Simulation summary

amorphous InGaZnO4 (a-InGaZnO4), O atom (bonded to 1 In, 1 Ga and 2 Zn at 1.83 to 2.28 Å), defect-free, melt-quenched sample 2 by r²SCAN with semicore states (remark: such values missed their lab check; a learned potential made the glass) -> electric quadrupole coupling constant C_Q of the O-17 nucleus 2.06 MHz